Relaxed structures from a DFT study of Bi on Si's site next to Bi on Si's site in Si (Fd-3m)

They can include metastable forms and reference structures, such as a clean host or a free molecule. Learned potentials proposed many of the starting structures, and made any amorphous part.

A periodic cell (Bi2Si214), relaxed in HSE06:
216
Lattice="16.3327 0 0 0 0 16.3327 0 -16.3327 0" pbc="T T T"
Si 11.562 -15.652 0.68
Si 6.127 -15.649 0.684
Si 3.425 -12.9 0.689
Si 8.848 -12.929 0.682
Si 14.291 -12.923 0.68
Si 0.682 -10.205 0.684
Si 6.134 -10.204 0.685
Si 11.568 -10.209 0.682
Si 3.41 -7.499 0.689
Si 8.843 -7.495 0.685
Si 14.288 -7.488 0.684
Si 0.652 -4.813 0.75
Si 6.138 -4.771 0.69
Si 11.539 -4.786 0.689
Si 8.844 -2.043 0.684
Si 0.765 -15.541 0.792
Si 14.18 -2.126 0.791
Si 3.452 -2.013 0.75
Si 4.766 -14.287 2.045
Si 10.207 -14.29 2.043
Si 2.043 -11.56 2.049
Si 7.488 -11.57 2.044
Si 12.929 -11.568 2.043
Si 4.767 -8.853 2.05
Si 10.209 -8.849 2.044
Si 15.651 -8.849 2.045
Si 7.492 -6.128 2.05
Si 12.926 -6.127 2.045
Si 10.199 -3.404 2.049
Si 7.488 -0.68 2.045
Si 15.646 -14.256 2.077
Si 2.045 -6.158 2.074
Si 4.797 -3.406 2.074
Si 15.636 -3.423 2.089
Si 2.062 -0.664 2.089
Si 12.895 -0.674 2.076
Si 8.848 -15.651 3.404
Si 14.291 -15.652 3.409
Si 3.425 -15.643 3.432
Si 0.682 -12.911 3.422
Si 6.129 -12.928 3.404
Si 11.569 -12.93 3.403
Si 3.407 -10.208 3.411
Si 8.847 -10.208 3.404
Si 14.29 -10.209 3.404
Si 0.681 -7.509 3.424
Si 6.126 -7.487 3.405
Si 11.567 -7.49 3.404
Si 3.404 -4.765 3.408
Si 8.847 -4.768 3.411
Si 14.282 -4.786 3.432
Si 0.679 -2.04 3.413
Si 6.148 -2.042 3.424
Si 11.55 -2.043 3.421
Si 2.043 -14.283 4.772
Si 7.488 -14.289 4.763
Si 12.929 -14.29 4.764
Si 4.768 -11.568 4.764
Si 10.208 -11.569 4.764
Si 15.651 -11.562 4.77
Si 2.047 -8.855 4.776
Si 7.486 -8.847 4.765
Si 12.928 -8.849 4.763
Si 4.766 -6.127 4.766
Si 10.207 -6.129 4.764
Si 15.653 -6.141 4.779
Si 2.043 -3.404 4.769
Si 7.494 -3.408 4.776
Si 12.923 -3.404 4.772
Si 4.78 -0.682 4.779
Si 10.201 -0.68 4.77
Si 15.651 -0.679 4.772
Si 11.568 -15.651 6.124
Si 0.682 -15.649 6.128
Si 6.134 -15.648 6.128
Si 3.407 -12.922 6.125
Si 8.847 -12.928 6.124
Si 14.29 -12.929 6.124
Si 0.682 -10.214 6.119
Si 6.125 -10.206 6.127
Si 11.567 -10.208 6.124
Si 3.406 -7.485 6.128
Si 8.845 -7.486 6.127
Si 14.287 -7.495 6.128
Si 0.681 -4.767 6.128
Si 6.124 -4.767 6.128
Si 11.561 -4.768 6.125
Si 3.406 -2.042 6.128
Si 8.853 -2.043 6.119
Si 14.288 -2.043 6.128
Si 4.767 -14.283 7.479
Si 10.209 -14.289 7.483
Si 15.651 -14.288 7.484
Si 2.047 -11.556 7.478
Si 7.486 -11.567 7.485
Si 12.928 -11.57 7.483
Si 15.649 -8.868 7.464
Si 4.766 -8.844 7.489
Si 10.206 -8.847 7.485
Si 2.043 -6.126 7.486
Si 7.483 -6.127 7.488
Si 12.922 -6.128 7.479
Si 4.765 -3.404 7.486
Si 10.195 -3.408 7.477
Si 15.649 -3.406 7.485
Si 2.045 -0.678 7.485
Si 7.507 -0.677 7.464
Si 12.927 -0.68 7.484
Si 3.41 -15.643 8.833
Si 8.843 -15.648 8.838
Si 14.288 -15.649 8.844
Si 0.681 -12.908 8.824
Si 6.126 -12.927 8.846
Si 11.567 -12.928 8.842
Si 3.406 -10.205 8.848
Si 8.845 -10.206 8.846
Si 14.287 -10.204 8.838
Si 0.683 -7.526 8.806
Si 11.566 -7.487 8.846
Si 8.844 -4.767 8.848
Si 14.282 -4.771 8.833
Si 0.685 -2.046 8.839
Si 6.165 -2.045 8.806
Si 11.547 -2.042 8.824
Si 6.12 -7.481 8.851
Si 3.397 -4.758 8.851
Si 15.632 -6.198 10.135
Si 4.837 -0.66 10.135
Si 2.045 -14.259 10.175
Si 7.492 -14.283 10.204
Si 12.926 -14.287 10.205
Si 4.766 -11.566 10.205
Si 10.207 -11.568 10.204
Si 15.653 -11.554 10.192
Si 12.922 -8.854 10.204
Si 2.043 -8.846 10.206
Si 7.483 -8.844 10.206
Si 4.758 -6.119 10.213
Si 10.205 -6.127 10.205
Si 2.035 -3.396 10.216
Si 7.485 -3.404 10.206
Si 12.898 -3.406 10.175
Si 10.193 -0.682 10.192
Si 15.655 -0.683 10.195
Si 0.652 -15.583 11.52
Si 11.539 -15.643 11.547
Si 14.282 -12.9 11.547
Si 0.64 -4.848 11.485
Si 3.487 -2.001 11.485
Si 14.221 -2.013 11.52
Si 6.138 -15.643 11.562
Si 3.404 -12.925 11.567
Si 8.847 -12.922 11.565
Si 0.681 -10.205 11.565
Si 6.124 -10.205 11.566
Si 11.561 -10.208 11.565
Si 3.397 -7.482 11.575
Si 8.844 -7.485 11.566
Si 14.282 -7.499 11.561
Si 6.121 -4.758 11.575
Si 11.564 -4.765 11.567
Si 8.844 -2.042 11.565
Si 15.407 -3.593 12.739
Si 2.232 -0.436 12.739
Si 4.797 -14.259 12.927
Si 10.199 -14.283 12.928
Si 15.636 -14.244 12.91
Si 2.043 -11.564 12.929
Si 7.494 -11.556 12.925
Si 12.922 -11.56 12.928
Si 10.195 -8.855 12.925
Si 4.765 -8.846 12.928
Si 15.649 -8.848 12.927
Si 12.898 -6.158 12.927
Si 2.035 -6.116 12.937
Si 7.485 -6.126 12.928
Si 4.755 -3.396 12.937
Si 10.203 -3.404 12.928
Si 7.487 -0.678 12.927
Si 12.883 -0.664 12.91
Bi 1.338 -2.699 13.634
Si 14.18 -15.541 14.206
Si 3.452 -15.583 14.32
Si 8.844 -15.649 14.29
Si 0.679 -12.919 14.293
Si 6.148 -12.908 14.29
Si 11.55 -12.911 14.289
Si 3.406 -10.205 14.291
Si 8.853 -10.214 14.29
Si 14.288 -10.205 14.29
Si 0.685 -7.494 14.286
Si 6.165 -7.526 14.288
Si 11.547 -7.509 14.29
Si 3.487 -4.848 14.332
Si 8.844 -4.767 14.291
Si 14.222 -4.813 14.319
Si 6.133 -2.046 14.286
Si 11.558 -2.04 14.292
Bi 15.805 -0.833 15.499
Si 15.655 -6.137 15.65
Si 4.776 -0.683 15.65
Si 7.488 -14.288 15.653
Si 12.895 -14.256 15.659
Si 2.062 -14.244 15.669
Si 4.78 -11.554 15.651
Si 10.201 -11.562 15.653
Si 15.651 -11.561 15.654
Si 7.507 -8.868 15.656
Si 2.045 -8.848 15.655
Si 12.927 -8.849 15.653
Si 4.837 -6.198 15.672
Si 10.193 -6.141 15.651
Si 7.487 -3.406 15.655
Si 12.883 -3.423 15.669
Si 10.2 -0.679 15.654
Si 2.232 -3.593 15.897

A periodic cell (Bi2Si214, charge +1, net moment 1 μB), relaxed in HSE06:
216
Lattice="16.3327 0 0 0 0 16.3327 0 -16.3327 0" pbc="T T T"
Si 0.683 -15.647 0.684
Si 6.134 -15.647 0.687
Si 11.565 -15.649 0.683
Si 3.407 -12.925 0.683
Si 8.847 -12.927 0.68
Si 14.288 -12.926 0.683
Si 0.683 -10.201 0.688
Si 6.126 -10.207 0.681
Si 11.566 -10.208 0.68
Si 3.406 -7.487 0.682
Si 8.846 -7.487 0.681
Si 14.286 -7.495 0.687
Si 0.681 -4.768 0.684
Si 6.126 -4.767 0.682
Si 11.564 -4.768 0.683
Si 3.408 -2.042 0.684
Si 8.84 -2.044 0.688
Si 14.286 -2.044 0.684
Si 4.768 -14.286 2.039
Si 10.206 -14.287 2.04
Si 15.652 -14.286 2.038
Si 2.047 -11.56 2.035
Si 7.487 -11.568 2.041
Si 12.926 -11.568 2.04
Si 15.65 -8.854 2.034
Si 4.766 -8.846 2.042
Si 10.207 -8.848 2.041
Si 2.045 -6.129 2.039
Si 7.486 -6.127 2.042
Si 12.925 -6.129 2.039
Si 4.768 -3.406 2.039
Si 10.198 -3.408 2.035
Si 15.65 -3.407 2.038
Si 2.046 -0.678 2.037
Si 7.493 -0.678 2.034
Si 12.925 -0.68 2.038
Si 3.408 -15.649 3.394
Si 8.84 -15.647 3.393
Si 14.287 -15.648 3.394
Si 0.679 -12.911 3.383
Si 6.126 -12.927 3.401
Si 11.566 -12.927 3.399
Si 3.406 -10.207 3.401
Si 8.846 -10.207 3.401
Si 14.286 -10.201 3.393
Si 0.686 -7.51 3.378
Si 6.125 -7.486 3.402
Si 11.566 -7.487 3.401
Si 3.407 -4.768 3.397
Si 8.846 -4.767 3.401
Si 14.288 -4.769 3.394
Si 0.683 -2.044 3.388
Si 6.149 -2.047 3.379
Si 11.55 -2.04 3.383
Si 2.051 -14.261 4.732
Si 15.654 -11.549 4.745
Si 15.647 -6.167 4.721
Si 2.042 -3.403 4.749
Si 12.899 -3.412 4.732
Si 4.806 -0.675 4.721
Si 10.188 -0.682 4.744
Si 15.654 -0.682 4.743
Si 7.488 -14.286 4.759
Si 12.928 -14.289 4.756
Si 4.767 -11.565 4.76
Si 10.207 -11.568 4.761
Si 2.045 -8.85 4.76
Si 7.485 -8.846 4.761
Si 12.925 -8.849 4.759
Si 4.764 -6.125 4.763
Si 10.204 -6.128 4.76
Si 7.489 -3.406 4.76
Si 0.668 -15.607 6.069
Si 6.134 -15.649 6.119
Si 11.537 -15.643 6.094
Si 3.405 -12.923 6.122
Si 8.845 -12.925 6.12
Si 14.282 -12.898 6.094
Si 0.681 -10.205 6.12
Si 6.126 -10.207 6.121
Si 11.564 -10.206 6.12
Si 3.407 -7.491 6.121
Si 8.846 -7.487 6.121
Si 14.289 -7.494 6.119
Si 0.693 -4.83 6.058
Si 6.13 -4.768 6.121
Si 11.562 -4.766 6.122
Si 3.469 -2.054 6.058
Si 8.844 -2.042 6.12
Si 14.246 -2.029 6.069
Si 15.474 -3.602 7.286
Si 2.24 -0.503 7.287
Si 15.664 -14.235 7.441
Si 12.874 -0.693 7.441
Si 4.795 -14.261 7.477
Si 10.199 -14.285 7.483
Si 2.046 -11.561 7.481
Si 7.493 -11.56 7.48
Si 12.924 -11.56 7.483
Si 10.198 -8.854 7.48
Si 15.65 -8.851 7.481
Si 4.768 -8.85 7.483
Si 12.899 -6.156 7.477
Si 2.042 -6.139 7.486
Si 7.489 -6.129 7.483
Si 4.778 -3.403 7.486
Si 10.2 -3.407 7.481
Si 7.49 -0.678 7.481
Si 14.092 -15.453 8.668
Bi 0.836 -2.198 8.692
Si 8.843 -15.647 8.844
Si 0.679 -12.909 8.849
Si 6.144 -12.911 8.848
Si 11.526 -12.887 8.841
Si 3.407 -10.205 8.846
Si 8.839 -10.201 8.844
Si 14.286 -10.204 8.844
Si 0.683 -7.5 8.844
Si 6.149 -7.51 8.841
Si 11.55 -7.505 8.848
Si 3.469 -4.83 8.834
Si 8.844 -4.768 8.846
Si 6.139 -2.044 8.844
Si 11.548 -2.04 8.848
Si 3.459 -15.607 8.859
Si 14.246 -4.82 8.859
Si 7.489 -14.286 10.208
Si 2.087 -14.235 10.196
Si 12.864 -14.225 10.221
Si 15.649 -11.555 10.211
Si 4.783 -11.549 10.206
Si 10.184 -11.545 10.213
Si 2.046 -8.851 10.21
Si 7.493 -8.854 10.21
Si 12.925 -8.85 10.208
Si 4.806 -6.167 10.214
Si 10.189 -6.144 10.206
Si 15.654 -6.145 10.206
Si 7.49 -3.407 10.21
Si 12.874 -3.447 10.196
Si 4.785 -0.682 10.206
Si 10.194 -0.678 10.211
Si 2.241 -3.602 10.386
Bi 15.498 -0.525 10.362
Si 11.554 -15.652 11.569
Si 6.133 -15.648 11.573
Si 3.433 -12.898 11.578
Si 8.844 -12.926 11.572
Si 14.291 -12.916 11.569
Si 0.683 -10.204 11.574
Si 6.134 -10.201 11.574
Si 11.565 -10.205 11.572
Si 3.408 -7.494 11.572
Si 8.84 -7.495 11.574
Si 14.287 -7.494 11.573
Si 0.669 -4.82 11.614
Si 6.133 -4.769 11.572
Si 11.538 -4.794 11.578
Si 3.459 -2.029 11.614
Si 8.843 -2.044 11.574
Si 0.859 -15.453 11.768
Si 14.093 -2.219 11.767
Si 4.771 -14.289 12.933
Si 10.203 -14.287 12.934
Si 2.044 -11.56 12.936
Si 7.487 -11.567 12.934
Si 12.926 -11.564 12.934
Si 15.652 -8.85 12.935
Si 4.768 -8.849 12.935
Si 10.206 -8.848 12.934
Si 7.488 -6.129 12.935
Si 12.928 -6.132 12.932
Si 10.199 -3.405 12.936
Si 7.489 -0.68 12.935
Si 15.639 -14.225 12.996
Si 2.051 -6.156 12.961
Si 4.795 -3.412 12.961
Si 15.664 -3.447 12.986
Si 2.087 -0.693 12.986
Si 12.864 -0.668 12.996
Si 14.291 -15.652 14.306
Si 3.433 -15.643 14.323
Si 8.844 -15.649 14.295
Si 0.686 -12.887 14.334
Si 6.129 -12.927 14.295
Si 11.569 -12.93 14.291
Si 3.407 -10.206 14.296
Si 8.847 -10.208 14.294
Si 14.288 -10.205 14.295
Si 0.679 -7.505 14.31
Si 6.126 -7.487 14.294
Si 11.566 -7.49 14.294
Si 3.405 -4.766 14.299
Si 8.845 -4.768 14.296
Si 14.282 -4.794 14.322
Si 0.679 -2.04 14.312
Si 6.144 -2.04 14.31
Si 11.527 -2.047 14.333
Si 2.044 -14.285 15.661
Si 7.487 -14.287 15.654
Si 12.926 -14.287 15.657
Si 4.766 -11.568 15.653
Si 10.208 -11.569 15.652
Si 15.647 -11.545 15.676
Si 2.047 -8.854 15.662
Si 7.487 -8.848 15.653
Si 12.926 -8.848 15.654
Si 4.767 -6.128 15.656
Si 10.207 -6.128 15.653
Si 15.654 -6.144 15.671
Si 2.046 -3.407 15.66
Si 7.493 -3.408 15.662
Si 12.924 -3.405 15.661
Si 4.783 -0.682 15.672
Si 10.184 -0.675 15.676
Si 15.649 -0.678 15.666

A periodic cell (Bi2Si214, charge +2), relaxed in HSE06:
216
Lattice="16.3327 0 0 0 0 16.3327 0 -16.3327 0" pbc="T T T"
Si 11.554 -15.655 0.677
Si 6.134 -15.646 0.687
Si 3.437 -12.895 0.692
Si 8.846 -12.927 0.683
Si 14.294 -12.915 0.677
Si 0.684 -10.203 0.686
Si 6.136 -10.202 0.687
Si 11.566 -10.207 0.683
Si 3.409 -7.497 0.685
Si 8.841 -7.497 0.687
Si 14.285 -7.495 0.687
Si 0.666 -4.826 0.728
Si 6.136 -4.771 0.685
Si 11.534 -4.798 0.692
Si 3.465 -2.027 0.728
Si 8.842 -2.045 0.686
Si 0.862 -15.463 0.869
Si 14.102 -2.224 0.87
Si 4.774 -14.286 2.046
Si 10.206 -14.287 2.045
Si 2.046 -11.557 2.048
Si 7.489 -11.568 2.046
Si 12.926 -11.566 2.045
Si 4.771 -8.85 2.048
Si 15.652 -8.85 2.047
Si 10.207 -8.85 2.046
Si 7.489 -6.132 2.048
Si 12.925 -6.135 2.046
Si 10.196 -3.407 2.048
Si 7.489 -0.68 2.047
Si 15.642 -14.226 2.107
Si 2.054 -6.16 2.075
Si 15.667 -3.45 2.104
Si 4.799 -3.415 2.075
Si 2.089 -0.695 2.104
Si 12.865 -0.67 2.107
Si 14.294 -15.655 3.418
Si 3.437 -15.64 3.438
Si 8.846 -15.649 3.405
Si 0.691 -12.888 3.445
Si 6.131 -12.925 3.407
Si 11.568 -12.929 3.403
Si 3.41 -10.205 3.41
Si 8.848 -10.209 3.406
Si 14.288 -10.207 3.405
Si 0.679 -7.506 3.423
Si 6.127 -7.488 3.407
Si 11.564 -7.492 3.407
Si 3.407 -4.768 3.412
Si 8.844 -4.77 3.409
Si 14.279 -4.798 3.438
Si 11.527 -2.052 3.445
Si 0.679 -2.04 3.429
Si 6.145 -2.039 3.423
Si 2.046 -14.284 4.775
Si 7.489 -14.287 4.764
Si 12.926 -14.287 4.766
Si 4.768 -11.567 4.765
Si 10.207 -11.569 4.764
Si 15.647 -11.547 4.785
Si 2.048 -8.853 4.774
Si 7.487 -8.848 4.766
Si 12.926 -8.85 4.764
Si 4.769 -6.13 4.769
Si 10.206 -6.129 4.765
Si 15.654 -6.145 4.784
Si 2.048 -3.409 4.773
Si 7.492 -3.409 4.774
Si 12.923 -3.407 4.775
Si 4.784 -0.683 4.784
Si 10.186 -0.675 4.785
Si 15.65 -0.678 4.781
Si 0.684 -15.646 6.129
Si 6.136 -15.646 6.131
Si 11.566 -15.649 6.125
Si 3.409 -12.923 6.128
Si 8.848 -12.927 6.124
Si 14.288 -12.927 6.126
Si 0.684 -10.201 6.131
Si 6.127 -10.207 6.126
Si 11.566 -10.209 6.124
Si 3.407 -7.487 6.128
Si 8.846 -7.488 6.126
Si 14.285 -7.497 6.131
Si 0.681 -4.769 6.128
Si 6.126 -4.768 6.128
Si 11.562 -4.77 6.128
Si 3.408 -2.042 6.128
Si 8.84 -2.045 6.131
Si 14.285 -2.045 6.129
Si 4.771 -14.284 7.482
Si 10.207 -14.287 7.483
Si 15.652 -14.285 7.482
Si 2.048 -11.558 7.48
Si 7.487 -11.567 7.484
Si 12.926 -11.568 7.483
Si 15.649 -8.854 7.479
Si 4.767 -8.846 7.486
Si 10.206 -8.848 7.484
Si 2.044 -6.128 7.485
Si 7.485 -6.128 7.486
Si 12.923 -6.132 7.482
Si 4.767 -3.405 7.485
Si 10.197 -3.409 7.48
Si 15.649 -3.408 7.481
Si 2.047 -0.677 7.481
Si 7.493 -0.677 7.479
Si 12.924 -0.68 7.482
Si 3.41 -15.648 8.835
Si 8.841 -15.646 8.836
Si 14.285 -15.646 8.837
Si 0.678 -12.91 8.826
Si 6.127 -12.926 8.845
Si 11.564 -12.925 8.841
Si 3.407 -10.205 8.846
Si 8.845 -10.207 8.845
Si 14.285 -10.202 8.836
Si 0.686 -7.507 8.825
Si 6.125 -7.486 8.846
Si 11.564 -7.488 8.845
Si 3.407 -4.768 8.844
Si 8.844 -4.768 8.846
Si 14.287 -4.771 8.835
Si 0.683 -2.044 8.829
Si 6.147 -2.047 8.825
Si 11.549 -2.039 8.826
Si 2.054 -14.257 10.172
Si 7.489 -14.284 10.201
Si 12.925 -14.286 10.198
Si 4.769 -11.563 10.203
Si 10.206 -11.567 10.203
Si 15.654 -11.549 10.188
Si 12.923 -8.85 10.201
Si 2.044 -8.848 10.205
Si 7.485 -8.846 10.205
Si 15.641 -6.167 10.165
Si 4.764 -6.125 10.207
Si 10.202 -6.13 10.203
Si 2.038 -3.399 10.192
Si 7.487 -3.405 10.205
Si 12.896 -3.415 10.172
Si 4.806 -0.67 10.165
Si 10.188 -0.683 10.187
Si 15.654 -0.682 10.181
Si 0.666 -15.604 11.506
Si 11.534 -15.64 11.535
Si 14.279 -12.895 11.535
Si 0.691 -4.829 11.504
Si 3.468 -2.052 11.504
Si 14.243 -2.027 11.506
Si 6.136 -15.648 11.562
Si 3.407 -12.92 11.564
Si 8.843 -12.923 11.562
Si 0.681 -10.205 11.563
Si 6.126 -10.205 11.565
Si 11.562 -10.205 11.562
Si 3.407 -7.488 11.565
Si 8.844 -7.487 11.565
Si 14.287 -7.498 11.562
Si 6.127 -4.768 11.565
Si 11.559 -4.768 11.564
Si 8.844 -2.042 11.563
Si 15.471 -3.591 12.741
Si 2.231 -0.498 12.741
Si 4.799 -14.257 12.918
Si 10.196 -14.284 12.925
Si 15.667 -14.229 12.882
Si 2.048 -11.559 12.924
Si 7.492 -11.558 12.924
Si 12.923 -11.557 12.925
Si 10.197 -8.853 12.924
Si 15.649 -8.852 12.924
Si 4.767 -8.848 12.927
Si 12.896 -6.16 12.918
Si 2.038 -6.14 12.933
Si 7.487 -6.128 12.927
Si 4.779 -3.399 12.933
Si 10.198 -3.409 12.923
Si 7.491 -0.677 12.924
Si 12.868 -0.695 12.882
Si 14.102 -15.463 14.109
Bi 0.828 -2.189 14.144
Si 3.465 -15.604 14.306
Si 8.842 -15.646 14.288
Si 0.679 -12.903 14.293
Si 6.145 -12.91 14.293
Si 11.527 -12.888 14.28
Si 3.408 -10.205 14.29
Si 8.84 -10.201 14.288
Si 14.285 -10.203 14.288
Si 0.683 -7.503 14.289
Si 6.147 -7.507 14.286
Si 11.549 -7.506 14.293
Si 3.468 -4.829 14.28
Si 8.844 -4.769 14.29
Si 14.243 -4.826 14.306
Si 6.142 -2.044 14.289
Si 11.542 -2.04 14.293
Si 2.089 -14.229 15.637
Si 4.784 -11.549 15.65
Si 10.187 -6.145 15.65
Si 12.867 -3.45 15.637
Si 7.489 -14.285 15.653
Si 12.865 -14.226 15.663
Si 15.65 -11.551 15.654
Si 10.186 -11.547 15.657
Si 2.047 -8.852 15.655
Si 7.492 -8.854 15.655
Si 12.924 -8.85 15.653
Si 4.806 -6.167 15.663
Si 15.654 -6.152 15.65
Si 7.491 -3.408 15.655
Si 4.79 -0.682 15.65
Si 10.19 -0.678 15.654
Si 2.23 -3.591 15.834
Bi 15.505 -0.533 15.799

A periodic cell (Bi2Si214, charge +2), relaxed in HSE06:
216
Lattice="16.3327 0 0 0 0 16.3327 0 -16.3327 0" pbc="T T T"
Si 0.684 -15.646 0.685
Si 6.136 -15.646 0.686
Si 11.566 -15.649 0.681
Si 3.41 -12.923 0.683
Si 8.848 -12.927 0.679
Si 14.289 -12.927 0.681
Si 0.684 -10.201 0.687
Si 6.127 -10.206 0.681
Si 11.566 -10.209 0.679
Si 3.407 -7.487 0.683
Si 8.846 -7.488 0.681
Si 14.285 -7.497 0.686
Si 0.681 -4.769 0.683
Si 6.126 -4.768 0.683
Si 11.562 -4.77 0.683
Si 3.408 -2.042 0.683
Si 8.84 -2.045 0.687
Si 14.286 -2.045 0.685
Si 4.771 -14.284 2.038
Si 10.207 -14.287 2.038
Si 15.652 -14.285 2.038
Si 2.048 -11.558 2.035
Si 7.487 -11.567 2.04
Si 12.926 -11.568 2.038
Si 15.649 -8.854 2.035
Si 4.767 -8.846 2.042
Si 10.206 -8.848 2.04
Si 2.045 -6.127 2.04
Si 7.485 -6.128 2.042
Si 12.923 -6.132 2.038
Si 4.767 -3.405 2.04
Si 10.197 -3.409 2.035
Si 15.649 -3.408 2.036
Si 2.048 -0.677 2.036
Si 7.493 -0.677 2.034
Si 12.925 -0.68 2.038
Si 3.41 -15.648 3.39
Si 8.841 -15.646 3.391
Si 14.285 -15.646 3.393
Si 0.679 -12.909 3.382
Si 6.127 -12.925 3.4
Si 11.564 -12.925 3.396
Si 3.407 -10.205 3.401
Si 8.846 -10.206 3.4
Si 14.285 -10.202 3.391
Si 0.686 -7.507 3.38
Si 6.125 -7.486 3.402
Si 11.565 -7.488 3.4
Si 3.407 -4.767 3.4
Si 8.844 -4.768 3.401
Si 14.287 -4.77 3.39
Si 0.683 -2.043 3.384
Si 6.147 -2.046 3.38
Si 11.549 -2.039 3.382
Si 2.054 -14.257 4.728
Si 15.655 -11.549 4.743
Si 15.642 -6.167 4.721
Si 2.038 -3.399 4.748
Si 12.896 -3.414 4.728
Si 4.806 -0.67 4.721
Si 10.188 -0.683 4.743
Si 15.654 -0.682 4.737
Si 7.489 -14.284 4.756
Si 12.926 -14.286 4.753
Si 4.769 -11.563 4.758
Si 10.206 -11.567 4.759
Si 12.923 -8.85 4.756
Si 2.044 -8.848 4.76
Si 7.485 -8.846 4.76
Si 4.764 -6.125 4.763
Si 10.202 -6.129 4.758
Si 7.487 -3.405 4.76
Si 0.666 -15.604 6.062
Si 6.137 -15.648 6.117
Si 11.534 -15.64 6.09
Si 3.408 -12.92 6.12
Si 8.844 -12.923 6.117
Si 14.279 -12.895 6.09
Si 0.681 -10.205 6.119
Si 6.126 -10.205 6.12
Si 11.562 -10.205 6.117
Si 3.407 -7.488 6.12
Si 8.844 -7.487 6.12
Si 14.287 -7.497 6.117
Si 0.691 -4.829 6.059
Si 6.127 -4.767 6.12
Si 11.559 -4.768 6.12
Si 3.468 -2.052 6.059
Si 8.844 -2.042 6.119
Si 14.243 -2.027 6.062
Si 15.47 -3.592 7.296
Si 2.231 -0.498 7.296
Si 15.667 -14.229 7.438
Si 12.868 -0.695 7.438
Si 4.799 -14.257 7.473
Si 10.196 -14.284 7.481
Si 2.048 -11.559 7.479
Si 7.492 -11.558 7.479
Si 12.923 -11.557 7.481
Si 10.197 -8.853 7.479
Si 15.649 -8.852 7.48
Si 4.767 -8.848 7.482
Si 12.896 -6.16 7.473
Si 2.039 -6.14 7.488
Si 7.487 -6.128 7.482
Si 4.779 -3.399 7.488
Si 10.198 -3.409 7.479
Si 7.491 -0.677 7.48
Si 14.103 -15.463 8.665
Bi 0.828 -2.189 8.698
Si 8.842 -15.646 8.843
Si 0.679 -12.903 8.848
Si 6.146 -12.909 8.848
Si 11.527 -12.888 8.836
Si 3.409 -10.205 8.846
Si 8.84 -10.201 8.843
Si 14.285 -10.203 8.843
Si 0.683 -7.503 8.844
Si 6.146 -7.507 8.841
Si 11.549 -7.506 8.848
Si 3.468 -4.829 8.836
Si 8.844 -4.769 8.846
Si 6.143 -2.043 8.844
Si 11.542 -2.04 8.848
Si 3.465 -15.604 8.861
Si 14.243 -4.826 8.861
Si 7.489 -14.285 10.208
Si 2.089 -14.228 10.192
Si 12.865 -14.226 10.218
Si 15.65 -11.551 10.21
Si 4.784 -11.548 10.205
Si 10.186 -11.547 10.213
Si 2.047 -8.852 10.21
Si 7.493 -8.853 10.21
Si 12.924 -8.85 10.208
Si 4.806 -6.167 10.218
Si 15.654 -6.152 10.206
Si 10.187 -6.145 10.205
Si 12.867 -3.45 10.192
Si 7.491 -3.408 10.21
Si 4.791 -0.682 10.206
Si 10.19 -0.678 10.209
Si 2.23 -3.591 10.389
Bi 15.505 -0.533 10.355
Si 11.554 -15.655 11.565
Si 6.134 -15.646 11.575
Si 3.437 -12.895 11.58
Si 8.846 -12.927 11.571
Si 14.294 -12.915 11.565
Si 0.684 -10.203 11.574
Si 6.136 -10.202 11.575
Si 11.566 -10.207 11.571
Si 3.41 -7.497 11.573
Si 8.841 -7.497 11.575
Si 14.285 -7.495 11.575
Si 0.666 -4.826 11.616
Si 6.137 -4.77 11.573
Si 11.534 -4.798 11.58
Si 3.465 -2.026 11.616
Si 8.842 -2.045 11.574
Si 0.862 -15.463 11.757
Si 14.102 -2.223 11.757
Si 4.774 -14.286 12.934
Si 10.206 -14.287 12.934
Si 2.046 -11.557 12.936
Si 7.489 -11.568 12.934
Si 12.926 -11.566 12.934
Si 4.771 -8.85 12.936
Si 15.652 -8.85 12.935
Si 10.207 -8.85 12.934
Si 7.489 -6.132 12.936
Si 12.925 -6.135 12.934
Si 10.196 -3.407 12.936
Si 7.489 -0.68 12.935
Si 15.642 -14.226 12.995
Si 2.054 -6.16 12.963
Si 15.667 -3.45 12.992
Si 4.799 -3.414 12.963
Si 2.09 -0.695 12.992
Si 12.865 -0.67 12.995
Si 14.295 -15.655 14.306
Si 3.437 -15.64 14.326
Si 8.846 -15.649 14.294
Si 0.692 -12.888 14.333
Si 6.131 -12.925 14.295
Si 11.569 -12.929 14.291
Si 3.41 -10.204 14.298
Si 8.848 -10.209 14.294
Si 14.289 -10.207 14.294
Si 0.678 -7.506 14.311
Si 6.127 -7.487 14.295
Si 11.564 -7.491 14.295
Si 3.407 -4.768 14.301
Si 8.844 -4.77 14.298
Si 14.279 -4.798 14.326
Si 11.527 -2.052 14.333
Si 0.679 -2.04 14.317
Si 6.145 -2.039 14.311
Si 2.046 -14.284 15.663
Si 7.489 -14.287 15.652
Si 12.926 -14.287 15.654
Si 4.768 -11.567 15.653
Si 10.208 -11.568 15.652
Si 15.647 -11.547 15.673
Si 2.048 -8.853 15.662
Si 7.487 -8.848 15.654
Si 12.926 -8.85 15.653
Si 4.769 -6.129 15.657
Si 10.206 -6.129 15.654
Si 15.654 -6.145 15.672
Si 2.048 -3.409 15.661
Si 7.492 -3.409 15.662
Si 12.923 -3.407 15.663
Si 4.784 -0.682 15.672
Si 10.186 -0.675 15.673
Si 15.65 -0.678 15.669
